First-principles data

| Compound | Symmetry | System | Functional | Remark | Result |
|---|---|---|---|---|---|
| N_O point defect close to the interface of amorphous HfO2 on amorphous InGa3Zn2O8 | - | 2.3 Å into the amorphous InGa3Zn2O8 from interface 1 | DFT (r2SCAN) | one site in one model; a metastable level in HSE06; the glass itself may hold the carrier; includes a wider rearrangement of the stack; the same calculation in HSE06 missed its lab check | trap energy E_T − E_V for the +3/+2 transition, with respect to the a-InGa3Zn2O8 valence band 1.41 eV; trap energy E_T − E_V for the +2/+1 transition, with respect to the a-InGa3Zn2O8 valence band 1.15 eV |
| amorphous In-Ga-Zn oxide (In:Ga:Zn = 1:1:2) | - | O atom (neighbours Zn at 1.83 Å (which has 3 O), Ga at 1.86 Å (4 O), Ga at 1.91 Å (4 O); 3.4 Å from the defect) at an O vacancy (charge +2; the missing O was bonded to 2 In and 2 Zn; nearest metals Zn at 1.8 Å, In at 2.3 Å, In at 2.3 Å, Zn at 2.8 Å and Ga at 3.3 Å) | LAK with a full core hole on r2SCAN geometries | such values missed their lab check; a learned potential made the glass | O K-edge absorption onset shift relative to the same atom without the defect -0.03 eV; O K-edge XANES centroid shift (same atom, with defect minus without) 0.60 eV |
| Zn_4 on clean TiN(100) | - | lowest flat-lying form | r2SCAN+rVV10 | - | shortest Zn-Zn internuclear distance in the cluster 2.49 Å; shortest adsorbate–N(surface) distance 2.11 Å; net Bader charge of the cluster -0.03 e; Hirshfeld-partitioned net spin moment on the supported cluster 0.0 μ_B; cluster adhesion energy referenced to the unrelaxed gas-phase cluster in its supported shape (positive means bound) 3.94 eV |
| clean Al(111) | - | ordered monolayer of the alkyne C6H10 (R-C≡CH → RCC* + ½ H2, R = butyl) | BEEF-vdW on rev-vdW-DF2 geometries | not checked against measurements; a thicker slab binds a little more weakly; a small difference, which magnifies errors | ΔE_rxn per additional molecule for a coverage change from 3.63 to 4.15 nm⁻² (exothermic if negative) -0.6 eV; ΔE_rxn per additional molecule for a coverage change from 4.15 to 4.84 nm⁻² (exothermic if negative) -0.4 eV |
| gaseous IrH2Cl2 | - | name: dichlorodihydridoiridium | G0W0@ωB97X-D3(BJ)//ωB97X-D3(BJ) | not checked against measurements | binding energy of occupied level 1, counted from the highest, with levels of like energy grouped 9.3 eV; binding energy of occupied level 2, counted from the highest, with levels of like energy grouped 9.6 eV; binding energy of occupied level 3, counted from the highest, with levels of like energy grouped 10.0 eV; binding energy of occupied level 4, counted from the highest, with levels of like energy grouped 10.9 eV; binding energy of occupied level 5, counted from the highest, with levels of like energy grouped 11.4 eV; binding energy of occupied level 6, counted from the highest, with levels of like energy grouped 11.5 eV |
| Ir(CH2CHCH2)(CO)3_ads → Ir(CH2CHCH2)(CO)2_ads + CO_ads on the Ir(211) slab (areal density of preadsorbed CO = 7.7 nm⁻²) | - | 1.82 nm² cell | rev-vdW-DF2 | this method missed its lab check on clean surfaces' barriers; an adsorbed state may be short-lived; it may split as it lands | energy barrier for the surface reaction from the adsorbed initial state 0.07 eV |
| θ-Al2O3 | C2/m | Mg on Al's site next to interstitial H, charge -1, spin 1/2, on the Al site with 6 O at a mean 1.93 Å, about C1 symmetry, nucleus: O with 1 H at 1.43 Å, 2 Al at 1.75 to 1.87 Å and 1 Mg at 2.06 Å, 1.43 Å from the atom with the most spin | r2SCAN on HSE06 geometries | this charge is never the stable one | eQV_zz/h at the ¹⁷O nucleus 2.52 MHz; spin density integrated over the atom's Voronoi cell 0.218 electrons |
| aqueous conversion of [Fe(C8H4O4)(H2O)4]⁺ (octahedral, sextet, ligand bound by 2 carboxyl O) to [Fe(C8H5O4)(OH)(H2O)4]⁺ (octahedral, sextet, ligand bound by 1 carboxyl O, protonated at carboxyl O) | - | balanced by liquid water; ligand, in any protonation state: phthalate | PBE0-D3(BJ)/SMD//B3LYP-D4 with no outer waters | not checked against measurements | Gibbs energy change under standard-state conditions at 25 °C 8.0 kJ/mol |
| near-interface V_O, amorphous SiO2 on 1L MoS2 | - | 3.5 Å into the amorphous SiO2 from interface 2, at a site bonded to 2 Si | r2SCAN+rVV10 | one site in one model; a metastable level in HSE06; includes a wider rearrangement of the stack; not converged with the cell's size; the same calculation in HSE06 missed its lab check | E_t − E_V (+2/+1, ML MoS2) 0.38 eV |
| one Si atom on free-standing pristine monolayer 1H-WSe2 | - | at the transition state for passing through | r2SCAN+rVV10 | bonds of the sheet break open; new bonds form within the sheet | sheet deformation energy 5.79 eV; total spin moment M_s 0.00 μ_B |
| Ga-Zn-O in the amorphous phase (Ga:Zn at. ratio 1:1) | - | O atom (bonded to 1 Ga and 2 Zn at 1.84 to 1.96 Å) (the lower in coupling of 2 such), defect-free, quenched sample 5 | r2SCAN with semicore states | such values missed their lab check; a learned potential made the glass | ¹⁷O quadrupole coupling C_Q (eQV_zz/h) 4.92 MHz |
| m-HfO2 | - | W–H complex (W_Hf–H_i), net spin 2 μB at charge -1 and 1 μB at charge -2, in a metastable form at charge -1 | DFT (r2SCAN) | from an extrapolated curve; such barriers missed their lab check, and real ones can be far lower | Marcus-theory energy barrier to electron capture, initial charge -1 0.15 eV |
| α-cristobalite SiO2(101) with 4.9 single silanols per nm² | - | band of the torsion of OH bonded to Si (one mode per cell) at the reacting site before the step O-HfBr3* + NH3 → O-HfBr2(NH2)* + HBr (earlier: HfBr4 binds at O-H and loses Br as HBr), 1.6 nm² cell | DFT (PBEsol) | not checked against measurements | infrared intensity I_⊥ (per cell, field perpendicular to the surface plane) 1.8 km/mol |
| GaN | - | Be–Mn complex (Be_Ga–Mn_Ga), in its lowest form at each charge | DD-r2SCAN | not checked against measurements | relaxation volume for q = -1, E_F at the VBM -5.0 Å³; relaxation volume for q = -1, E_F at the CBM -11.0 Å³; biaxial strain coefficient of the formation energy ((001) plane, tensile strain positive) in charge state -1, Fermi energy at the valence-band maximum 76 meV/%; rate of change of the formation energy with uniaxial-stress tensile strain along [100], q = -1, Fermi energy at the valence band edge, lowest value over orientations 23 meV/%; formation energy change per unit tensile strain under [100] uniaxial stress, highest value over orientations, q = -1, E_F at the valence band maximum 31 meV/% |
| In-Zn-O in the amorphous phase (In:Zn at. ratio 1:5) | - | O atom (bonded to 1 In and 3 Zn; 2.97 Å from the defect) at an O vacancy (charge 0; the missing O was bonded to 4 Zn; nearest metals Zn at 1.6 Å, Zn at 1.7 Å, Zn at 1.8 Å, Zn at 2.0 Å and Zn at 3.4 Å) | HSE06 on r2SCAN geometries | such values missed their lab check; a learned potential made the glass | ¹⁷O quadrupole coupling C_Q (eQV_zz/h) 2.98 MHz |
| perovskite-phase BaZrO3 with 1 yttrium substituted for zirconium and 1 hydrogen interstitial for every 8 formula units | - | lowest arrangement found, stress-free, space group P1 | DD-PBE0 on r2SCAN+rVV10 geometries | not checked against measurements | calculated bandgap energy 5.09 eV |
| Zn/Ge co-substituted wurtzite GaN with cation-site fractions of 25% Zn and 25% Ge | - | stress-free, one quasi-random Ga24Zn12Ge12N48 cell | r2SCAN+rVV10 | not checked against measurements | piezoelectrically stiffened longitudinal sound velocity along the c axis 7.92 km s⁻¹ |
| one Hf atom filling a monovacancy 5.2 Å beneath the Mo(111) surface | - | - | RPBE on rescaled rev-vdW-DF2 geometries | the same calculation in rev-vdW-DF2 missed its lab check on pure metals | energy to replace one molybdenum atom with hafnium using the elemental solids as reservoirs -0.07 eV |
| gaseous ZnCpCl | - | name: chloro(cyclopentadienyl)zinc | binary-encounter-Bethe (BEB) theory on G0W0 levels//ωB97X-D3(BJ) | this method missed its lab check | maximum total electron-impact ionization cross section 17.3 Å² |
| SnSSe over ZrSe2 (Se, Sn and S planes from the bottom up) under AbC AcB-to-AbC BaC sliding | - | sites lettered from the bottom, anions in capitals, strained to a common lattice | optB86b-vdW | not checked against measurements | lattice constant a 3.757 Å; electrostatic potential step change (top − bottom, in vacuum) -137.1 mV; switchable 2D sheet polarization (half the size of the change in dipole per area normal to the plane) 0.607 pC/m |
| Ge-Ge bond oxidation of Ge(GeH3)2(OH)-GeH3 (germanium cluster model) by H2O2 with HF in aqueous solution | - | 3 further explicit waters, etchant at 1 mol/L, its parts already together, multistep oxidation | r2SCAN-D4/SMD//B3LYP-D4 | this method missed its lab check; no saddle was found, so a constrained structure stands in for it | Gibbs free energy difference ΔG at 25 °C of transition state 1 (Ge-O formation accompanied by H transfer) with respect to the sum of the isolated reactants 56.3 kJ/mol |
| a-InGaZnO (In:Ga:Zn = 5:1:6) | - | Zn atom (bonded to 4 O; 3.15 Å from the defect) at an O vacancy holding one H (charge -1; as H on metal; the missing O was bonded to 3 In and 1 Zn; nearest metals Zn at 1.7 Å, In at 1.9 Å, In at 2.7 Å, Zn at 3.1 Å and In at 3.2 Å) | HSE06 on r2SCAN geometries | such values missed their lab check; a learned potential made the glass; metals trap two of the electrons, and in HSE06 such forms are almost never as stable as charge +1 | C_Q (e²qQ/h) of ⁶⁷Zn -16.6 MHz |
| clean NiAl(110) | - | ordered monolayer of the alcohol C18H38O (R-OH → RO* + ½ H2, R = octadecyl) | optB88-vdW on rev-vdW-DF2 geometries | not checked against measurements; a small difference, which magnifies errors | ΔE_rxn per additional molecule for a coverage change from 3.46 to 4.33 nm⁻² (exothermic if negative) -3.7 eV |
| Ti | P6_3/mmc | W on Ti's site at the prismatic ⟨a⟩ edge dislocation, Burgers vector 1/3⟨11-20⟩, line along [0001], glide plane (1-100), one defect per 9.2 Å of line | DFT (PBEsol) | - | d_NN(W) in the bulk 2.82 Å; net charge on the tungsten atom from Löwdin population analysis, in the bulk -0.20 e |
| [Zr(C9H6NO)(OH)(H2O)4]2+ in water | - | pentagonal bipyramidal, singlet, ligand bound by 1 phenolic O and 1 ring N; ligand, in any protonation state: 8-hydroxyquinolinate | ωB97M-V/SMD//B3LYP-D4 with 12 explicit outer waters | - | combined IAO charge of all outer-sphere H2O molecules 0.54 e |
| bare β-Si3N4(0001) | - | reaction SiH2(NEt2)2 → SiH2(NEt2)* + NEt2* (dissociative adsorption), 1.50 nm² cell | HSE06-D3(BJ)//r2SCAN+rVV10 | not checked against measurements; other bonds change too | relative energy of the product (non-interacting reactants taken as zero) -6.03 eV |
| ordered Mg0.125Zn0.875Se | F-43m | Er-on-Zn substitution (Er_Zn), an ordered alloy, on the 4b site with 4 Se neighbours at a mean 2.47 Å | DD-RSH-CAM | this method missed its lab check | highest stable charge state 1 e; minimum stable charge state 0.00 e |
| a-In2O3 | - | O atom (bonded to 4 In; 2.73 Å from the defect) at an O vacancy with one H 2.5 Å away (charge -1; as H on metal; the missing O was bonded to 3 In; the metals nearest to the vacant site are In at 1.7 Å, In at 2.0 Å, In at 2.5 Å, In at 3.3 Å and In at 4.0 Å) | LAK on r2SCAN geometries | such values missed their lab check; a learned potential made the glass; it may ionize in a larger cell; metals trap two of the electrons, and in HSE06 such forms are almost never as stable as charge +1 | ¹⁷O quadrupole coupling C_Q (eQV_zz/h) -2.08 MHz |
| a-SiC:H (42 at.% H, Si40C44H60) | - | reaction Si-H + HBr → Si-Br + H2 of one molecule with one Si-H bond, at one 1.49 Å bond picked for a low product, with the attacked Si bonded to 1 H and 3 C, and the leaving H to 1 Si, at the transition state | r2SCAN+rVV10 | the glass is a bond-switching model | net Bader charge of the silicon atom under attack 2.73 e; net Bader charge on the departing H -0.36 e; Bader charge of the bromine from the molecule -0.58 e; net Bader charge on the transferring H 0.19 e |
| C | Fd-3m | S–S complex (S_C–S_C), charge -1, spin 1/2, about Cs symmetry, nucleus: C with 3 C at 1.50 to 1.52 Å and 1 S at 1.78 Å, 1.78 Å from the atom with the most spin, mean of 2 alike | r2SCAN on HSE06 geometries | in a test radical the isotropic part was over 25% off the all-electron value | isotropic HFCC for ¹³C 25.1 MHz; dipolar ¹³C hyperfine coupling constant T (A∥ = a_iso + 2T) 3.71 MHz |
| AlRh | Pm-3m | diffusion of interstitial I, under 1 bar each of HI and H2, as if the solution stayed dilute and no compound formed | r2SCAN + harmonic transition-state theory | not checked against measurements; the small cell strains the interstitial, raising its energy; the small cell strains the saddle, raising its energy | log₁₀ of the permeability Φ (atoms m⁻¹ s⁻¹) at 100 °C -164.0; log₁₀ of the permeability Φ (atoms m⁻¹ s⁻¹) at 400 °C -83.5; log₁₀ of the permeability Φ (atoms m⁻¹ s⁻¹) at 800 °C -46.0 |
| Os | P6_3/mmc | Sb diffusion via vacancies, on Os's site, paired with a vacancy of Os | DFT (r2SCAN) | - | net atomic charge of Sb from Bader analysis, lowest-energy state 0.63 e; magnetic moment of Sb in the lowest-energy state 0 μ_B; relaxation volume in the lowest-energy state 1.0 Å³; shortest Sb-Os distance in the lowest-energy state 2.67 Å |